[ωB97M-V/SMD//B3LYP-D4 with no outer waters] aqueous [Sc(H2PO4)(H2O)5]²⁺, octahedral, singlet, ligand bound by 1 phosphoryl O, protonated at phosphoryl O ×2; ligand, in any protonation state: phosphate: Wiberg bond order from Sc to the ligand's phosphoryl O = 0.61, lowest Wiberg bond order from Sc to water = 0.36, highest Wiberg bond order from Sc to water = 0.39
[BEEF-vdW on rescaled rev-vdW-DF2 geometries] P in place of one Si atom 1.6 Å below the Ni/Si-terminated NiSi(010) surface, axes b < a < c (remark: the same calculation in rev-vdW-DF2 missed its lab check on pure metals): substitution energy (P taken from gaseous PH3 minus 3/2 H2, Si returned to solid Si) = -0.12 eV, segregation energy (from the like site 5.0 Å deep, negative if this site is favored) = -0.10 eV
[r²SCAN+rVV10] ZnEt2 adsorbed on W(110), with half a layer of O in threefold hollows (2×1), coverage 0.88 per nm², intact (remark: at best metastable, as a reacted form is lower in r2SCAN+rVV10): net Bader charge on the adsorbate = -0.03 e, work function change on adsorption = -0.46 eV
[HSE06 (partly with r²SCAN force constants) + T-matrix and Boltzmann transport] ZB InP, Na dopant on an In site (Na_In), net charge -2 per defect, number density 1 x 10^20/cm^3, scattering by free charge carriers excluded (remark: the same calculation in r2SCAN missed its lab check on dopants that give free carriers; the defect's scattering is probably a little low): mean phonon-defect scattering rate (0.5 THz) = 0.17 ns⁻¹, mean phonon-defect scattering rate (1 THz) = 4.0 ns⁻¹, mean phonon-defect scattering rate (1.5 THz) = 53 ns⁻¹, mean phonon-defect scattering rate (2 THz) = 71 ns⁻¹, mean phonon-defect scattering rate (3 THz) = 44 ns⁻¹
[RPBE] Mo in Im-3m, tensile axis ∥ [210], all other σij = 0: true tensile stress (at 1% tensile strain) = 2.96 GPa, true tensile stress (at 2.5% tensile strain) = 7.23 GPa, true tensile stress (at 5% tensile strain) = 13.7 GPa, true tensile stress (at 7.5% tensile strain) = 18.8 GPa, true tensile stress (at 10% tensile strain) = 22.5 GPa, true tensile stress (at 11.2% tensile strain) = 23.5 GPa
[LAK on r²SCAN geometries] amorphous 4:2:3 indium-gallium-zinc oxide, H on metal at an O vacancy holding one H (charge +1) (remark: such values missed their lab check, which had only other elements; a learned potential made the glass; some sites include a lasting rearrangement of the glass): size of the quadrupole coupling C_Q of ²H (mean over 18 sites) = 0.058 MHz, size of the quadrupole coupling C_Q of ²H (lowest of 18 sites) = 0.024 MHz, size of the quadrupole coupling C_Q of ²H (highest of 18 sites) = 0.081 MHz, scatter (1σ) of the size of the quadrupole coupling C_Q of ²H (over 18 sites) = 0.020 MHz, size of the quadrupole coupling C_Q of ²H (mean over the 5 sites where it's bonded to 2 In) = 0.048 MHz, size of the quadrupole coupling C_Q of ²H (mean over the 4 sites where it's bonded to 1 In and 1 Ga) = 0.073 MHz
[DD-PBE0 on r²SCAN+rVV10 geometries] rutile cell of 8 TiO2 formula units in which hafnium replaces 1 of the titanium atoms, P1 structure, (101) film constrained to the MoO2 lattice (remark: not checked against measurements; for one orientation of the dopants): calculated band gap = 3.5 eV
[r²SCAN-D4//ωB97X-D3(BJ)] reaction SrI2(g) + e⁻ → SrI⁺(g) + I⁻(g) + e⁻ (remark: not checked against measurements): thermochemical threshold energy at 0 K = 6.22 eV
[HSE06 on r²SCAN geometries] amorphous InGaZnO4, Ga atom (bonded to 4 O; to 5 O without the defect; 2.88 Å from the defect) at interstitial H (charge -1; as a hydroxyl; nearest metals Zn at 2.2 Å, Zn at 2.4 Å, In at 2.8 Å, Ga at 2.9 Å and Zn at 3.1 Å) (remark: such values missed their lab check; a learned potential made the glass; metals trap two of the electrons, and in HSE06 such forms are almost never as stable as charge +1; includes a lasting rearrangement of the glass): quadrupole coupling C_Q of ⁷¹Ga = 6.0 MHz
[ωB97M-V//ωB97X-D3(BJ)] gaseous MnF4, name: manganese tetrafluoride (remark: not checked against measurements; the double hybrid and the other functionals disagree): vertical ionization energy = 13.00 eV
[HSE06 (partly with r²SCAN force constants) + T-matrix and Boltzmann transport] bixbyite In2O3, P dopant on an In site (P_In), In(C2) site, q = +2, without phonon-carrier scattering, n_def = 1e20 cm⁻³ (remark: the same calculation in r2SCAN missed its lab check on dopants that give free carriers): lattice thermal conductivity at 300 K (with only the defect's mass change) = 12.3 W/(m K)
[r²SCAN-D4//ωB97X-D3(BJ)] gas-phase electron-impact dissociative ionization ZnH(SiH3) + e⁻ → SiH3⁺ + ZnH + 2e⁻ (remark: not checked against measurements): thermochemical threshold energy at 0 K = 11.11 eV
[ωB97M-V//ωB97X-D3(BJ)] gas-phase dissociative electron attachment e⁻ + GaCl2(NMe3) → GaCl2⁻ + NMe3 (remark: not checked against measurements): thermochemical threshold energy at 0 K = -1.90 eV
[r²SCAN+rVV10] hexafluorobutadiene adsorbed on bare C54-TiSi2(001), coverage 0.64 per nm², intact (remark: not checked against measurements; the thin slab distorts; the surface is metastable, as it has a lower form; at best metastable, as a reacted form is lower in r2SCAN+rVV10): adsorption energy (negative if bound) = -2.88 eV
[DD-PBE0 on HSE06 geometries] wurtzite GaN in P63mc, interstitial Ti, charge +1, spin 3/2, about C3v symmetry (remark: the ground state is unsure): net spin on all the Ga atoms = 0.46 electrons, net spin on all the N atoms = 0.63 electrons, net spin on all the Ti atoms = 1.91 electrons
[a collision-limit estimate on r²SCAN-D4//PBE0-D3(BJ) with Lindemann falloff] gas-phase reaction Ni(Me-amd)2 → Ni(Me-amd) + Me-amd, Me-amd: N,N'-dimethylacetamidinate (remark: not checked against measurements): log10 of an upper bound on the rate constant in s⁻¹ (300 °C, in 100 Pa of N2) = -12.6
[r²SCAN+rVV10 with HSE06 band edges] hexagonal BN, In dopant on a B site (In_B) (remark: the host's gap may be too narrow): transition level above valence band (+1/0) = 0.86 eV, transition level below conduction band (+1/0) = 4.66 eV
[HSE06] polar orthorhombic (Pca21) ZrO2 with Y on 9.38% of the cation sites and V on 9.38% of the cation sites, stress-free, one quasi-random Zr26Y3V3O64 cell (remark: not checked against measurements; the polar phase is strongly distorted): calculated band gap (counting any defect levels) = 3.8 eV
[r²SCAN+rVV10] ruthenium cluster (n = 5) on a bare alpha-phase Al2O3(0001) substrate, unreacted with the surface (remark: this method missed its lab check; the flat form isn't level): energy of the heaped or upright form less the flat-lying form = 0.25 eV
[HSE06 on r²SCAN geometries] Si:Tl (Fd-3m, [Tl] = 7.7×10²⁰ cm⁻³, 1.56% of Si sites), periodic dopants in charge state q = 0, undoped lattice parameters from r2SCAN, w/o SOC (remark: not checked against measurements): Fermi level below the valence band edge (undoped host with as many holes in jellium) = 0.259 eV
[DLPNO-CCSD(T)/CBS//B3LYP-D4 plus ωB97M-V/SMD solvation] aqueous cleavage of the B-O bond of [B(OH)2F-OSiH3]⁻ (a cluster model of borosilicate glass) by acid hydrolysis with H3O⁺, extra explicit H2O: 3, etchant: 1 mol/L, mechanism: dissociative (remark: this method missed its lab check; the change with temperature is unreliable): log10 of the Eyring rate per bond in s⁻¹ (80 °C, 1 mol/L of etchant) = 7.8, log10 of the Eyring rate per bond in s⁻¹ (160 °C, 1 mol/L of etchant) = 7.2
[ωB97M-V/SMD//B3LYP-D4] second transition state in the aqueous cleavage of the Sn-O bond of Sn(CH3)(OH)2-OSn(OH)2CH3 (a cluster model of a tin-oxo resist) by H2SO4, 3 further explicit waters, etchant at 1 mol/L, its parts already together, a path on which the metal first binds the new group; at this point: Sn-O breaks: Sn-O Wiberg bond order (bond to the leaving group) = 0.07, intrinsic atomic orbital charge on the central Sn = 1.85 e, intrinsic atomic orbital charge on the leaving O = -0.89 e
[PBEsol] polar orthorhombic (Pca21) HfO2 with La on 6.25% of the cation sites, Y on 6.25% of the cation sites and compensating vacancies on 3.12% of the O sites, stress-free, one quasi-random Hf28La2Y2O62 cell (remark: not checked against measurements): calculated band gap (counting any defect levels) = 3.8 eV
[HSE06 on r²SCAN geometries] amorphous 1:3:2 indium-gallium-zinc oxide, Zn atom (bonded to 4 O; 3.13 Å from the defect) at interstitial H (charge -1; as a hydroxyl; nearest metals Ga at 2.4 Å, Ga at 2.4 Å, In at 2.6 Å, In at 2.6 Å and Ga at 3.0 Å) (remark: such values missed their lab check; a learned potential made the glass; it may ionize in a larger cell; metals trap two of the electrons, and in HSE06 such forms are almost never as stable as charge +1): quadrupole coupling C_Q of ⁶⁷Zn = -31.1 MHz